Crystal	Space group	System	Functional	Remark	Result
monoclinic gallia	-	Be–Cl defect pair (BeGa–ClO), charge 0, on the Ga site with 4 O at 1.84 to 1.87 Å and the O site with 3 Ga at 1.84 to 1.94 Å, atom: Be with 3 O at 1.59 to 1.63 Å and 1 Cl at 2.21 Å, part of the defect	r2SCAN ΔSCF	such values missed their lab check, which had only other elements; functionals differ on Be's initial-state shifts	initial-state component of the Be 1s XPS chemical shift, referenced to beryllium substituting for gallium in the -1 charge state 0.54 eV; core-hole screening contribution to the Be 1s binding-energy shift with respect to substitutional Be_Ga with charge -1 0.02 eV
SiO₂(101) surface (α-cristobalite) bearing 4.9 OH/nm² as single silanols	-	reaction O-Zr(NEtMe)3* + O3 → O-Zr(NEtMe)2(NMeCHMe-OOOH)* (oxidant's insertion; following O-H* + Zr(NEtMe)4 → O-Zr(NEtMe)3* + HNEtMe; the grafted Zr is bonded to one O and one OH of the surface), periodic surface cell, 1.63 nm²	HSE06-D3(BJ)//r2SCAN+rVV10	not checked against measurements; an electron probably moves on adsorption; its electronic state is in doubt; the surface has already gained unpaired spins	adsorption energy before reaction (negative if bound) -1.35 eV
Si replacing Ti at the Σ5 [001] tilt boundary with symmetric (310) boundary planes in NaCl-structure TiN	-	one impurity atom per 0.57 nm²	GGA-PBEsol	not checked against measurements	Rice-Wang ΔW_sep per solute, most favorable free-surface site on either side of the fracture (< 0 embrittling) -0.63 eV
4H-SiC	P63mc	C on Si's site next to Mg on Si's site, 4H polytype, charge -2, C1 symmetry, local vibrational mode: the highest of 4, mostly of atoms other than the defect's C, in a phonon gap	r²SCAN	-	modal kinetic energy fraction (one C at 1.66 Å from the defect C) 0.38; fraction of the mode's kinetic energy on a nearby C atom 0.12; modal kinetic energy fraction (one C at 1.70 Å from the defect C) 0.07; mode kinetic energy fraction on the defect C 0.06; modal kinetic energy fraction (one C at 1.71 Å from the defect C) 0.05
bixbyite indium sesquioxide	-	F–vacancy defect pair (FO–VIn), In site, CN = 6 (O), d_avg = 2.19 Å, M = 2 μB (q = +2), 1 μB (q = +1)	DD-r2SCAN	the same atoms are lower as another defect; such values missed their lab check	E(q = +2, Req of q = +1) − E(q = +2, Req of q = +2) 1.07 eV; HR factor, q = +2, starting at the q = +1 geometry 34; effective phonon energy ħΩ in charge state +2, along the +2/+1 configuration coordinate 28 meV; E(q = +1, Req of q = +2) − E(q = +1, Req of q = +1) 1.17 eV; HR factor, q = +1, starting at the q = +2 geometry 34; effective phonon energy ħΩ in charge state +1, along the +2/+1 configuration coordinate 31 meV
HfZrO4	Pc	Ga on Hf's site next to Ta on Hf's site, polar orthorhombic phase, Hf and Zr in alternate (001) planes, charge -1, spin 1/2, about C1 symmetry, nucleus: Zr with 7 O at 2.08 to 2.29 Å, 3.39 Å from the atom with the most spin	HSE	not checked against measurements	e²qQ/h (⁹¹Zr) 28.2 MHz; asymmetry of the EFG tensor 0.48
SiH₂I₂ adsorbate on delta-Ni₂Si(100) indexed with b < a < c, Ni termination, precovered with CH₂CHCH₂ at 2.9 nm⁻²	-	cell cross-section 1.05 nm^2	RPBE//rev-vdW-DF2	the same calculation in rev-vdW-DF2 missed its lab check on clean surfaces; the layer rearranges into a higher form than its reference, and a lower one may exist; it may split as it lands	energy of adsorption (negative = exothermic) -0.05 eV
bond-breaking step HCOOH* → HCOO* + H* on oxygen-precovered ruthenium (0001), 5.9 O nm⁻²	-	cell cross-section 1.02 nm^2	RPBE//rev-vdW-DF2	-	barrier height from the adsorbed reactant to the transition state 0.64 eV; reverse activation energy relative to the separately adsorbed products 0.89 eV; ΔEa,app (covered − clean), with gas-phase reference states 0.18 eV
ordered GeSe₀.₂₅S₀.₇₅	P-1, No. 2	Ir dopant on a Ge site (IrGe), ordered alloy, Wyckoff 2i, site coordination 2 S + 1 Se, d_avg = 2.48 Å	HSE	-	maximum stable charge state 1 e; q_min (lowest stable charge state) -3 e
one Ar atom on free-standing graphene with a divacancy whose 4 rim atoms each carry one H	-	-	r2SCAN+rVV10	-	vibrational zero-point correction to the saddle-point energy for permeation, measured from the free gas 0.041 eV
aqueous Ti(OH)₃-OTi(OH)₃ + HF reaction (Ti–O cleavage, TiO₂ cluster model)	-	no further explicit solvent waters, etchant at 1 M, metal binds the new group first	ωB97M-V/C-PCM//B3LYP-D4	this method missed its lab check; includes the metal's uptake of water; the metal may hold too few waters; forms with a further bridge, which can be much lower, were left out	complexation free energy at 25 °C (reactant complex minus separated reactants) -4.4 kJ/mol; Gibbs free energy of the first transition state (Ti-F bond formation and H transfer) relative to the separated reactants at 25 °C -1.7 kJ/mol; G(first intermediate) − G(separated reactants) at 25 °C (intermediate with the bond intact and a new non-water group on the metal) -47.0 kJ/mol; G(TS2, 2 H transfers) − G(separated reactants) at 25 °C 38.7 kJ/mol; ΔG of the second intermediate vs. separated reactants (bond intact, new ligand other than H2O on the metal, 25 °C) -10.4 kJ/mol; Gibbs free energy of TS3 (Ti-O bond cleavage) relative to the separated reactants at 25 °C -1.4 kJ/mol
amorphous HfO₂ with 6.7 OH per 100 Å², then with 3.3 OH per 100 Å² replaced by Cl	-	recoil ejection of HfCl2 from the surface, HfCl₂ (bridging ligands included) given a 19.18 eV kick normal to and out of the surface, 5 Hf-O and 2 Cl-Hf bonds to the surface, Hf lying 3.39 Å below the top atom, 1.19 nm² lateral cell, 0 K, one MD run	r2SCAN molecular dynamics	may be off, as the trajectory didn't conserve energy well; a learned potential made the glass	emission angle θ with respect to the surface normal as the HfCl₂(OH)₂ comes clear 49 °; translational kinetic energy of HfCl₂(OH)₂ parallel to the surface at the moment of escape 0.57 eV; rovibrational kinetic energy of HfCl₂(OH)₂ as it clears the surface 2.89 eV; slab kinetic energy as HfCl₂(OH)₂ clears the surface 3.40 eV; largest slab-atom displacement at the moment the ejected HfCl₂(OH)₂ comes clear 3.81 Å